Calculated properties

Within DFT-PBEsol, the W monovacancy at a 90° (edge) 1/2⟨111⟩ dislocation in W in No. 229 (b = 1/2⟨111⟩, line direction ⟨112⟩, slip plane (110), defect spacing of 7.7 Å along the line) is found to have a distance from the dislocation core center to the most stable site of 0.7 Å.